BeMg3SeTe2S (Cm)
functional: HSE06
remark: doubtful: it includes the strain energy of another functional's geometry
alloy formation enthalpy from the Cm parent compounds BeMg3SeTe3 and BeMg3SeS3: 91.42 meV per atom